Simulation summary

Task: estimate the B2GP-PLYP-D3(BJ)//ωB97X-D3(BJ) result for Br⁺ fragment ion production via e⁻ + SiOBr2 → SiOBr + Br⁺ + 2e⁻ in the gas phase (remark: not checked against measurements).
Answer: reaction threshold energy from thermochemistry at 0 K 15.17 eV

Q: What does B2GP-PLYP-D3(BJ)//ωB97X-D3(BJ) give for ion-pair production of H⁻ and the loosely bound complex [CF3CO2]⁺ from CF3COOH by electron impact in the gas phase (parent molecule: trifluoroacetic acid) (remark: not checked against measurements)?
A: The reaction threshold energy from thermochemistry at 0 K is 11.64 eV.

Q: What does B2GP-PLYP-D3(BJ)//ωB97X-D3(BJ) give for the gas-phase dissociative electron attachment e⁻ + SiCl3(OiPr) → SiCl3⁻ + OiPr (remark: not checked against measurements)?
A: The reaction threshold energy from thermochemistry at 0 K is 2.29 eV.

Q: What does PBE0-D3(BJ)//ωB97X-D3(BJ) give for the gas-phase dissociative electron attachment e⁻ + HfCl(OMe)2 → Hf(OMe)2 + Cl⁻ (remark: not checked against measurements)?
A: The reaction threshold energy from thermochemistry at 0 K is 1.70 eV.

Task: estimate the CCSD(T)//ωB97X-D3(BJ) result for the gas-phase ion-pair process e⁻ + Sc(NH2)2 → Sc(NH2)⁺ + NH2⁻ + e⁻ (remark: not checked against measurements).
Answer: reaction threshold energy from thermochemistry at 0 K 9.61 eV

Task: estimate the CCSD(T)//ωB97X-D3(BJ) result for the Cl-loss channel forming WF3Cl⁻ in DEA to gaseous WF3Cl2 (remark: not checked against measurements).
Answer: reaction threshold energy from thermochemistry at 0 K 0.88 eV

Q: What does PBE0-D3(BJ)//ωB97X-D3(BJ) give for SH⁻ formation from Sb(SH)2 by gas-phase DEA with loss of neutral Sb(SH) (remark: not checked against measurements)?
A: The reaction threshold energy from thermochemistry at 0 K is 0.30 eV.

Q: What does CCSD(T)//ωB97X-D3(BJ) give for the gas-phase dissociative electron attachment e⁻ + InH2(iPr) → InH(iPr) + H⁻ (remark: not checked against measurements)?
A: The reaction threshold energy from thermochemistry at 0 K is 2.25 eV.